ScZrV2As2 (space group No. 107) / r2SCAN+SOC / density of electronic states g(E) within roughly 0.2 eV on either side of the Fermi level: 0.420 states/eV per atom
Sn3InO (space group No. 221), +1% biaxial strain in the (001) plane / LDA / density of electronic states g(E) within roughly 0.2 eV on either side of the Fermi level: 0.392 states/eV per atom / energy difference ΔE with respect to the unstrained lattice: 1.575 meV atom⁻¹ / average in-plane stress (tensile positive): 1.249 GPa
Sc6Sn2N (space group No. 164) / r2SCAN-L / density of electronic states g(E) within roughly 0.2 eV on either side of the Fermi level: 1.275 states/eV per atom
Sc2GeSe (space group No. 166), +2.25% shear strain between [0001] and [1-100] / OFR2 / density of electronic states g(E) within roughly 0.2 eV on either side of the Fermi level: 0.183 states/eV per atom / ⟨v_F⟩: 5.421 10⁵ m/s / energy difference ΔE with respect to the unstrained lattice: 2.061 meV atom⁻¹ / shear stress: 1.526 GPa
YLiAu4 (space group No. 160) / HSE06 / density of electronic states g(E) within roughly 0.2 eV on either side of the Fermi level: 0.448 states/eV per atom
V3Se (space group No. 223) / HSE06 / density of electronic states g(E) within roughly 0.2 eV on either side of the Fermi level: 0.476 states/eV per atom
TiZr2N (space group Immm), on the lattice of HfZr2N / LAK / density of electronic states g(E) within roughly 0.2 eV on either side of the Fermi level: 0.522 states/eV per atom / ⟨v_F⟩: 3.496 10⁵ m/s
NbAl (space group No. 65) / MS-B86bl / density of electronic states g(E) within roughly 0.2 eV on either side of the Fermi level: 0.456 states/eV per atom / ⟨v_F⟩: 5.295 10⁵ m/s / direction-averaged ω_p: 5.405 eV / (ρλ)_avg over directions: 11.81 10⁻¹⁶ Ω m²
LaYPt2 (space group No. 38), +0.8% biaxial strain in the (001) plane / HSE06 / density of electronic states g(E) within roughly 0.2 eV on either side of the Fermi level: 0.550 states/eV per atom / ⟨v_F⟩: 5.486 10⁵ m/s / energy difference ΔE with respect to the unstrained lattice: 1.178 meV atom⁻¹ / average in-plane stress (tensile positive): 1.026 GPa
TiMo7 (space group No. 123), -1% biaxial strain in the (001) plane / BLYP / density of electronic states g(E) within roughly 0.2 eV on either side of the Fermi level: 0.530 states/eV per atom
Ru2Al3 (space group No. 139), -3% biaxial strain in the (110) plane / HSE06 / density of electronic states g(E) within roughly 0.2 eV on either side of the Fermi level: 0.176 states/eV per atom / energy difference ΔE with respect to the unstrained lattice: 33.58 meV atom⁻¹ / average in-plane stress (tensile positive): -14.38 GPa
Ca2Pd4SiGeP2 (space group No. 38) / PBEsol / density of electronic states g(E) within roughly 0.2 eV on either side of the Fermi level: 0.421 states/eV per atom / modulus of rigidity (Hill average): 43.03 GPa / modulus of elasticity (Hill average): 115.0 GPa / Poisson's ratio (Voigt–Reuss–Hill average): 0.337 / longitudinal sound velocity v_l (polycrystalline): 5.163 km/s / polycrystalline transverse sound velocity: 2.563 km/s
Ti4C2SbTe (space group No. 187), on the lattice of Hf4C2SbTe / PBEsol (remark: doubtful: the average over energy may be far from the value at the Fermi level itself, and can even change the other way) / density of electronic states g(E) within roughly 0.2 eV on either side of the Fermi level: 0.599 states/eV per atom
Ti2CuPb (space group No. 123) / AM05 / density of electronic states g(E) within roughly 0.2 eV on either side of the Fermi level: 1.058 states/eV per atom / ⟨v_F⟩: 2.940 10⁵ m/s
Au2AgZn (space group No. 123), at 12 GPa / WC / density of electronic states g(E) within roughly 0.2 eV on either side of the Fermi level: 0.258 states/eV per atom / ⟨v_F⟩: 12.14 10⁵ m/s
Sr2ZnCd3Sn2Si2 (space group No. 5), on the lattice of Sr2ZnCd3Ge2Si2 / SG4 / density of electronic states g(E) within roughly 0.2 eV on either side of the Fermi level: 0.263 states/eV per atom
Heusler HfPd2Sn (space group Fm-3m), +1.6% biaxial strain in the (001) plane / BEEF-vdW / density of electronic states g(E) within roughly 0.2 eV on either side of the Fermi level: 0.403 states/eV per atom / ⟨v_F⟩: 5.039 10⁵ m/s / energy difference ΔE with respect to the unstrained lattice: -0.791 meV atom⁻¹ / average in-plane stress (tensile positive): -0.168 GPa
TaNi6Sn (space group No. 123), +2% biaxial strain in the (110) plane, other dimensions held / LDA / density of electronic states g(E) within roughly 0.2 eV on either side of the Fermi level: 0.604 states/eV per atom
TiSb2 (space group I4/mmm) / r²SCAN / density of electronic states g(E) within roughly 0.2 eV on either side of the Fermi level: 0.629 states/eV per atom / ⟨v_F⟩: 5.283 10⁵ m/s / direction-averaged ω_p: 5.324 eV / intraband plasma energy for polarisation parallel to the basal plane: 5.428 eV / c-axis Drude plasma frequency: 5.110 eV / (ρλ)_avg over directions: 11.52 10⁻¹⁶ Ω m²
LaPtNiZn (space group No. 160) / LDA / density of electronic states g(E) within roughly 0.2 eV on either side of the Fermi level: 0.494 states/eV per atom / ⟨v_F⟩: 4.275 10⁵ m/s
Zr3Mo (space group No. 65) / HSE06 / density of electronic states g(E) within roughly 0.2 eV on either side of the Fermi level: 0.943 states/eV per atom
NiIn2 (space group No. 140) / TM (remark: doubtful) / density of electronic states g(E) within roughly 0.2 eV on either side of the Fermi level: 0.455 states/eV per atom
Ti2VMoN4 (space group No. 187) / r²SCAN / density of electronic states g(E) within roughly 0.2 eV on either side of the Fermi level: 0.528 states/eV per atom
SrMgCu2Si2 (space group No. 164) / r2SCAN+SOC / density of electronic states g(E) within roughly 0.2 eV on either side of the Fermi level: 0.389 states/eV per atom